Computed values

According to PBEsol, ferroelectric orthorhombic ZrO₂ (remark: doubtful: it includes the strain energy of another functional's geometry) has a formation energy per atom of -3.53 eV atom⁻¹. Experiment gives ZrO2 (baddeleyite, P21/c) a formation enthalpy of -1100.6 kJ/mol (298 K).

At the PBE level, Ba₂NI (R-3m, No. 166) shows a formation energy per atom of -1.09 eV atom⁻¹.

According to PBE, In₂BAsSb₂ (P3m1, No. 156) has a formation energy per atom of 0.20 eV atom⁻¹.

According to PBE, AlGaO₃ (R3, No. 146) has a formation energy per atom of -2.35 eV atom⁻¹.

At the rSCAN level, SnTl₂GeCl₆ (P4/mmm, No. 123) (remark: doubtful: it includes the strain energy of another functional's geometry) shows a formation energy per atom of -1.02 eV atom⁻¹.

At the MACE-MPA-0 (machine-learned potential) level, Li4MoFe3P4 (Amm2) shows a formation energy per atom of -0.60 eV atom⁻¹.

According to LDA, CrZrN₂ (R-3m, No. 166) has a formation energy per atom of -1.41 eV atom⁻¹.

According to RPBE, AlRuLa₂O₆ (P4/mmm, No. 123) (remark: doubtful: it includes the strain energy of another functional's geometry) has a formation energy per atom of -2.48 eV atom⁻¹.

At the PBEsol level, Ti₂ScKO₆ (Amm2, No. 38) shows a formation energy per atom of -2.99 eV atom⁻¹.

At the PBE level, CrCoHoSi₂ (Ibam, No. 72) shows a formation energy per atom of -0.48 eV atom⁻¹.

At the PBE level, FeCrLa₂O₆ (Fm-3m, No. 225) (remark: not the ground state) shows a formation energy per atom of -2.48 eV atom⁻¹.

According to SCAN, VTaN₂ (Imm2, No. 44) (remark: doubtful: it includes the strain energy of another functional's geometry) has a formation energy per atom of -1.32 eV atom⁻¹.

According to PBE, SiO₂ (C2, No. 5) has a formation energy per atom of -2.77 eV atom⁻¹. As measured, SiO2 (α) has a formation enthalpy of -910.7 kJ/mol (single crystal, 298.15 K, calorimetry).

According to PBEsol, NbTa₃Si₄C₈ (I-4m2, No. 119) has a formation energy per atom of 0.22 eV atom⁻¹.

At the SevenNet-l3i5 (machine-learned potential) level, a sheet of NbWS4 shows a formation energy per atom of -0.92 eV atom⁻¹.

At the LDA level, Mn₂NiTe₄ (Fd-3m, No. 227) (remark: doubtful: it includes the strain energy of another functional's geometry) shows a formation energy per atom of -0.01 eV atom⁻¹.